First-principles data

r²SCAN, for the best-conducting or the mean polarisation run on Ba4Ga2Bi3P3 (Ama2, orthorhombic), wavelength: 555, thickness: 200 (remark: above a zero of ε1 at 1.47 eV that is too damped to count) finished: lowest plasmon energy for the electric field along the most conductive direction or averaged over directions = 11.47 eV
r²SCAN, for the best-conducting or the mean polarisation run on La8BiSe7 (Fm-3m, cubic) (remark: above a zero of ε1 at 1.81 eV that is too damped to count) finished: lowest plasmon energy for the electric field along the most conductive direction or averaged over directions = 11.14 eV
r²SCAN+rVV10, for the best-conducting or the mean polarisation run on Hg2ZrTe2 (R3m, rhombohedral) (remark: above a zero of ε1 at 0.54 eV that is too damped to count) finished: lowest plasmon energy for the electric field along the most conductive direction or averaged over directions = 14.85 eV
r²SCAN, for the best-conducting or the mean polarisation run on Cu21OTe16 (Pm) (remark: above a zero of ε1 at 1.87 eV that is too damped to count) finished: lowest plasmon energy for the electric field along the most conductive direction or averaged over directions = 15.79 eV
r²SCAN, for the best-conducting or the mean polarisation run on CuSc6S8 (Fm-3m, cubic) (remark: above a zero of ε1 at 1.36 eV that is too damped to count) finished: lowest plasmon energy for the electric field along the most conductive direction or averaged over directions = 11.53 eV
r²SCAN, for the best-conducting or the mean polarisation run on Ba4TiTa3O12 (P4/mmm, tetragonal) finished: lowest plasmon energy for the electric field along the most conductive direction or averaged over directions = 1.94 eV
PBEsol, for the best-conducting or the mean polarisation run on Li12Ca2La2Te3 (P4/nmm, tetragonal), wavelength: 800, thickness: 10 finished: lowest plasmon energy for the electric field along the most conductive direction or averaged over directions = 2.54 eV
r²SCAN, for the best-conducting or the mean polarisation run on Ho8Bi3O8Te (C2/m, monoclinic) finished: lowest plasmon energy for the electric field along the most conductive direction or averaged over directions = 1.94 eV
r²SCAN, for the best-conducting or the mean polarisation run on MgCuSn (Pnma, orthorhombic) (remark: above a zero of ε1 at 1.81 eV that is too damped to count) finished: lowest plasmon energy for the electric field along the most conductive direction or averaged over directions = 13.57 eV
r²SCAN, for the best-conducting or the mean polarisation run on BaPd (Cmcm, orthorhombic) (remark: above a zero of ε1 at 0.29 eV that is too damped to count) finished: lowest plasmon energy for the electric field along the most conductive direction or averaged over directions = 5.86 eV
r²SCAN, for the best-conducting or the mean polarisation run on Ti7O8N3 (C2/m, monoclinic) finished: lowest plasmon energy for the electric field along the most conductive direction or averaged over directions = 1.77 eV
r²SCAN, for the best-conducting or the mean polarisation run on LiZnSn (F-43m) finished: lowest plasmon energy for the electric field along the most conductive direction or averaged over directions = 2.40 eV
r²SCAN, for the best-conducting or the mean polarisation run on RaTaO3 (Pm-3m, cubic) finished: lowest plasmon energy for the electric field along the most conductive direction or averaged over directions = 2.21 eV
r²SCAN, for the best-conducting or the mean polarisation run on Ca2MgPd2 (Immm, orthorhombic) (remark: above a zero of ε1 at 2.38 eV that is too damped to count) finished: lowest plasmon energy for the electric field along the most conductive direction or averaged over directions = 7.43 eV
r²SCAN, for the best-conducting or the mean polarisation run on Zr2CN (I41/amd) (remark: above a zero of ε1 at 2.05 eV that is too damped to count) finished: lowest plasmon energy for the electric field along the most conductive direction or averaged over directions = 15.87 eV
r²SCAN, for the best-conducting or the mean polarisation run on Y2Ge3 (Immm, orthorhombic) finished: lowest plasmon energy for the electric field along the most conductive direction or averaged over directions = 15.19 eV
r²SCAN, for the best-conducting or the mean polarisation run on 4Hb-TaS2 (P63/mmc) (remark: above a zero of ε1 at 1.46 eV that is too damped to count) finished: lowest plasmon energy for the electric field along the most conductive direction or averaged over directions = 21.85 eV
r²SCAN, for the best-conducting or the mean polarisation run on Y3SnSe2 (P-3m1, trigonal) (remark: above a zero of ε1 at 1.48 eV that is too damped to count) finished: lowest plasmon energy for the electric field along the most conductive direction or averaged over directions = 15.31 eV
r²SCAN, for the best-conducting or the mean polarisation run on C20H56Br (Cmm2, orthorhombic) finished: lowest plasmon energy for the electric field along the most conductive direction or averaged over directions = 2.36 eV
r²SCAN, for the best-conducting or the mean polarisation run on layered perovskite Sr2IrO4 finished: lowest plasmon energy for the electric field along the most conductive direction or averaged over directions = 1.22 eV
r²SCAN, for the best-conducting or the mean polarisation run on Ni4Al3Si5 (P-43m) finished: lowest plasmon energy for the electric field along the most conductive direction or averaged over directions = 1.81 eV
r²SCAN, for the best-conducting or the mean polarisation run on CaGeSi (P-6m2, hexagonal) finished: lowest plasmon energy for the electric field along the most conductive direction or averaged over directions = 14.23 eV
PBEsol, for the best-conducting or the mean polarisation run on Cu37Ga9Si6 (R3m), wavelength: 633, thickness: 10 (remark: above a zero of ε1 at 0.63 eV that is too damped to count) finished: lowest plasmon energy for the electric field along the most conductive direction or averaged over directions = 15.01 eV
r²SCAN, for the best-conducting or the mean polarisation run on Na2PtAl3O6 (R-3m, rhombohedral) (remark: above a zero of ε1 at 1.80 eV that is too damped to count) finished: lowest plasmon energy for the electric field along the most conductive direction or averaged over directions = 3.99 eV
PBEsol, for the best-conducting or the mean polarisation run on V2CoNi (P4/mmm, tetragonal), wavelength: 1000, thickness: 10 (remark: above a zero of ε1 at 0.95 eV that is too damped to count) finished: lowest plasmon energy for the electric field along the most conductive direction or averaged over directions = 13.71 eV
r²SCAN, for the best-conducting or the mean polarisation run on Ho3MgBi5 (P6_3/mcm, hexagonal) (remark: above a zero of ε1 at 1.30 eV that is too damped to count) finished: lowest plasmon energy for the electric field along the most conductive direction or averaged over directions = 14.31 eV
r²SCAN, for the best-conducting or the mean polarisation run on CaNi8F24 (Pm-3, cubic), wavelength: 555, thickness: 200 finished: lowest plasmon energy for the electric field along the most conductive direction or averaged over directions = 2.06 eV
r²SCAN, for the best-conducting or the mean polarisation run on Zr3C2Br2 (P-3m1, trigonal) (remark: above a zero of ε1 at 1.82 eV that is too damped to count) finished: lowest plasmon energy for the electric field along the most conductive direction or averaged over directions = 20.12 eV
r²SCAN+rVV10, for the best-conducting or the mean polarisation run on SeS (P4/nmm, tetragonal) finished: lowest plasmon energy for the electric field along the most conductive direction or averaged over directions = 3.90 eV
PBEsol, for the best-conducting or the mean polarisation run on La4In3 (R-3, rhombohedral), wavelength: 350, thickness: 10 finished: lowest plasmon energy for the electric field along the most conductive direction or averaged over directions = 11.41 eV
r²SCAN, for the best-conducting or the mean polarisation run on Ni15Zn4As (P4/mmm, tetragonal) (remark: above a zero of ε1 at 11.91 eV that is too damped to count) finished: lowest plasmon energy for the electric field along the most conductive direction or averaged over directions = 14.15 eV
r²SCAN, for the best-conducting or the mean polarisation run on Mg7Ga3 (P6_3mc, hexagonal) finished: lowest plasmon energy for the electric field along the most conductive direction or averaged over directions = 12.32 eV